- La2Ni3RhSb4 (space group P-4m2, no. 115): DFT (r2SCAN) imaginary dielectric function ε_2 (interband only) at 3 eV 11, imaginary dielectric function ε_2 (interband only) at 5 eV 7.9
- AgIn3Y (space group I4mm, no. 107): DFT (r2SCAN) imaginary dielectric function ε_2 (interband only) at 0.5 eV 54, imaginary dielectric function ε_2 (interband only) at 0.75 eV 48, imaginary dielectric function ε_2 (interband only) at 1 eV 34, imaginary dielectric function ε_2 (interband only) at 1.25 eV 27, imaginary dielectric function ε_2 (interband only) at 1.5 eV 36, imaginary dielectric function ε_2 (interband only) at 2 eV 30
- Cu3Ni4NbO12 (space group Im-3): r2SCAN+U imaginary dielectric function ε_2 (interband only) at 0.5 eV 25, imaginary dielectric function ε_2 (interband only) at 0.75 eV 22, imaginary dielectric function ε_2 (interband only) at 1 eV 15, imaginary dielectric function ε_2 (interband only) at 1.25 eV 8.3, imaginary dielectric function ε_2 (interband only) at 1.5 eV 5.9, imaginary dielectric function ε_2 (interband only) at 2 eV 3.6
- La3Ni2Rh7 (space group R-3m): DFT (r2SCAN) imaginary dielectric function ε_2 (interband only) at 0.5 eV 84, imaginary dielectric function ε_2 (interband only) at 0.75 eV 67, imaginary dielectric function ε_2 (interband only) at 1 eV 52, imaginary dielectric function ε_2 (interband only) at 1.25 eV 50, imaginary dielectric function ε_2 (interband only) at 1.5 eV 44, imaginary dielectric function ε_2 (interband only) at 2 eV 25
- MnRu4Al3 (space group Pmmm): DFT (r2SCAN) imaginary dielectric function ε_2 (interband only) at 3 eV 15, imaginary dielectric function ε_2 (interband only) at 5 eV 7.3
- Ge2La2NiPd (space group P-6m2, no. 187): DFT (r2SCAN) imaginary dielectric function ε_2 (interband only) at 0.5 eV 37, imaginary dielectric function ε_2 (interband only) at 0.75 eV 48, imaginary dielectric function ε_2 (interband only) at 1 eV 37, imaginary dielectric function ε_2 (interband only) at 1.25 eV 22, imaginary dielectric function ε_2 (interband only) at 1.5 eV 20, imaginary dielectric function ε_2 (interband only) at 2 eV 9.1
- AsSb2 (space group C2/m, no. 12): r2SCAN+rVV10 imaginary dielectric function ε_2 (interband only) at 0.5 eV 72, imaginary dielectric function ε_2 (interband only) at 0.75 eV 63, imaginary dielectric function ε_2 (interband only) at 1 eV 61, imaginary dielectric function ε_2 (interband only) at 1.25 eV 46, imaginary dielectric function ε_2 (interband only) at 1.5 eV 35, imaginary dielectric function ε_2 (interband only) at 2 eV 19
- AgGaY (space group C2/m, no. 12): DFT (r2SCAN) imaginary dielectric function ε_2 (interband only) at 0.5 eV 52, imaginary dielectric function ε_2 (interband only) at 0.75 eV 40, imaginary dielectric function ε_2 (interband only) at 1 eV 34, imaginary dielectric function ε_2 (interband only) at 1.25 eV 30, imaginary dielectric function ε_2 (interband only) at 1.5 eV 20, imaginary dielectric function ε_2 (interband only) at 2 eV 13
- Pd4RuY5 (space group P4/mmm, no. 123): DFT (r2SCAN) imaginary dielectric function ε_2 (interband only) at 0.5 eV 51, imaginary dielectric function ε_2 (interband only) at 0.75 eV 26, imaginary dielectric function ε_2 (interband only) at 1 eV 26, imaginary dielectric function ε_2 (interband only) at 1.25 eV 24, imaginary dielectric function ε_2 (interband only) at 1.5 eV 17, imaginary dielectric function ε_2 (interband only) at 2 eV 9.9
- As2Se6Te (space group C2/m, no. 12): r2SCAN+rVV10 imaginary dielectric function ε_2 (interband only) at 3 eV 26, imaginary dielectric function ε_2 (interband only) at 5 eV 8.2
- Au10LaZn2 (space group Fmmm, no. 69): DFT (r2SCAN) imaginary dielectric function ε_2 (interband only) at 0.5 eV 96, imaginary dielectric function ε_2 (interband only) at 0.75 eV 80, imaginary dielectric function ε_2 (interband only) at 1 eV 58, imaginary dielectric function ε_2 (interband only) at 1.25 eV 46, imaginary dielectric function ε_2 (interband only) at 1.5 eV 30, imaginary dielectric function ε_2 (interband only) at 2 eV 15
- Mo5Rh6V (space group Immm, no. 71): DFT (r2SCAN) imaginary dielectric function ε_2 (interband only) at 0.5 eV 24, imaginary dielectric function ε_2 (interband only) at 0.75 eV 26, imaginary dielectric function ε_2 (interband only) at 1 eV 38, imaginary dielectric function ε_2 (interband only) at 1.25 eV 48, imaginary dielectric function ε_2 (interband only) at 1.5 eV 50, imaginary dielectric function ε_2 (interband only) at 2 eV 42
- LiCa2Pd3 (space group R-3m): DFT (r2SCAN) imaginary dielectric function ε_2 (interband only) at 0.5 eV 37, imaginary dielectric function ε_2 (interband only) at 0.75 eV 44, imaginary dielectric function ε_2 (interband only) at 1 eV 30, imaginary dielectric function ε_2 (interband only) at 1.25 eV 17, imaginary dielectric function ε_2 (interband only) at 1.5 eV 13, imaginary dielectric function ε_2 (interband only) at 2 eV 12
- La3Ni2Si2 (space group Immm, no. 71): DFT (r2SCAN) imaginary dielectric function ε_2 (interband only) at 0.5 eV 59, imaginary dielectric function ε_2 (interband only) at 0.75 eV 43, imaginary dielectric function ε_2 (interband only) at 1 eV 34, imaginary dielectric function ε_2 (interband only) at 1.25 eV 28, imaginary dielectric function ε_2 (interband only) at 1.5 eV 22, imaginary dielectric function ε_2 (interband only) at 2 eV 17
- CeCu2Zn3 (space group P6/mmm): DFT (r2SCAN) imaginary dielectric function ε_2 (interband only) at 3 eV 7.5, imaginary dielectric function ε_2 (interband only) at 5 eV 8.7
- CaCuSn3 (space group Cmmm, no. 65): DFT (r2SCAN) imaginary dielectric function ε_2 (interband only) at 3 eV 13, imaginary dielectric function ε_2 (interband only) at 5 eV 6.6
- YRuSi2 (space group Pnma): DFT (r2SCAN) imaginary dielectric function ε_2 (interband only) at 0.5 eV 54, imaginary dielectric function ε_2 (interband only) at 0.75 eV 48, imaginary dielectric function ε_2 (interband only) at 1 eV 37, imaginary dielectric function ε_2 (interband only) at 1.25 eV 33, imaginary dielectric function ε_2 (interband only) at 1.5 eV 25, imaginary dielectric function ε_2 (interband only) at 2 eV 16
- AsBi3 (space group Pmm2, no. 25): r2SCAN+rVV10 imaginary dielectric function ε_2 (interband only) at 3 eV 12, imaginary dielectric function ε_2 (interband only) at 5 eV 4.0
- Eu2CdTl (space group Fm-3m): DFT (r2SCAN) imaginary dielectric function ε_2 (interband only) at 3 eV 7.8, imaginary dielectric function ε_2 (interband only) at 5 eV 4.4
- Y3Pt4In7 (space group C2/m): DFT (r2SCAN) imaginary dielectric function ε_2 (interband only) at 3 eV 11, imaginary dielectric function ε_2 (interband only) at 5 eV 7.3
- Ga2PtTi3 (space group P4/mmm, no. 123): DFT (r2SCAN) imaginary dielectric function ε_2 (interband only) at 0.5 eV 41, imaginary dielectric function ε_2 (interband only) at 0.75 eV 32, imaginary dielectric function ε_2 (interband only) at 1 eV 31, imaginary dielectric function ε_2 (interband only) at 1.25 eV 31, imaginary dielectric function ε_2 (interband only) at 1.5 eV 26, imaginary dielectric function ε_2 (interband only) at 2 eV 22
- CTa2 (space group Pnnm, no. 58): DFT (r2SCAN) imaginary dielectric function ε_2 (interband only) at 3 eV 16, imaginary dielectric function ε_2 (interband only) at 5 eV 12
- Ca2Pd2Cu (space group Immm): DFT (r2SCAN) imaginary dielectric function ε_2 (interband only) at 3 eV 8.1, imaginary dielectric function ε_2 (interband only) at 5 eV 5.5
- In4RhY (space group Cmcm, no. 63): DFT (r2SCAN) imaginary dielectric function ε_2 (interband only) at 0.5 eV 57, imaginary dielectric function ε_2 (interband only) at 0.75 eV 40, imaginary dielectric function ε_2 (interband only) at 1 eV 31, imaginary dielectric function ε_2 (interband only) at 1.25 eV 31, imaginary dielectric function ε_2 (interband only) at 1.5 eV 29, imaginary dielectric function ε_2 (interband only) at 2 eV 23
- Hf2AlSi (space group P21/m): DFT (r2SCAN) imaginary dielectric function ε_2 (interband only) at 3 eV 14, imaginary dielectric function ε_2 (interband only) at 5 eV 11
- CaAu2Sb (space group Pmmm): DFT (r2SCAN) imaginary dielectric function ε_2 (interband only) at 0.5 eV 27, imaginary dielectric function ε_2 (interband only) at 0.75 eV 15, imaginary dielectric function ε_2 (interband only) at 1 eV 13, imaginary dielectric function ε_2 (interband only) at 1.25 eV 14, imaginary dielectric function ε_2 (interband only) at 1.5 eV 18, imaginary dielectric function ε_2 (interband only) at 2 eV 17
- Bi2CsNaRb4 (space group P-6m2, no. 187): r2SCAN+rVV10 imaginary dielectric function ε_2 (interband only) at 3 eV 9.9, imaginary dielectric function ε_2 (interband only) at 5 eV 2.0
- Ga3Mg2Pd (space group P63/mmc, no. 194): DFT (r2SCAN) imaginary dielectric function ε_2 (interband only) at 0.5 eV 56, imaginary dielectric function ε_2 (interband only) at 0.75 eV 38, imaginary dielectric function ε_2 (interband only) at 1 eV 51, imaginary dielectric function ε_2 (interband only) at 1.25 eV 58, imaginary dielectric function ε_2 (interband only) at 1.5 eV 44, imaginary dielectric function ε_2 (interband only) at 2 eV 29
- N3OTi8 (space group C2/m, no. 12): DFT (r2SCAN) imaginary dielectric function ε_2 (interband only) at 0.5 eV 15, imaginary dielectric function ε_2 (interband only) at 0.75 eV 27, imaginary dielectric function ε_2 (interband only) at 1 eV 29, imaginary dielectric function ε_2 (interband only) at 1.25 eV 23, imaginary dielectric function ε_2 (interband only) at 1.5 eV 22, imaginary dielectric function ε_2 (interband only) at 2 eV 20
- Mn2Ni (space group I41/amd, no. 141): DFT (r2SCAN) imaginary dielectric function ε_2 (interband only) at 3 eV 21, imaginary dielectric function ε_2 (interband only) at 5 eV 6.9
- Cu2Ga2Sc (space group P4/nmm, no. 129): DFT (r2SCAN) imaginary dielectric function ε_2 (interband only) at 3 eV 17, imaginary dielectric function ε_2 (interband only) at 5 eV 6.3
- MnO6Rh2 (space group P42/mnm, no. 136): r2SCAN+U imaginary dielectric function ε_2 (interband only) at 0.5 eV 24, imaginary dielectric function ε_2 (interband only) at 0.75 eV 17, imaginary dielectric function ε_2 (interband only) at 1 eV 12, imaginary dielectric function ε_2 (interband only) at 1.25 eV 7.5, imaginary dielectric function ε_2 (interband only) at 1.5 eV 6.6, imaginary dielectric function ε_2 (interband only) at 2 eV 9.3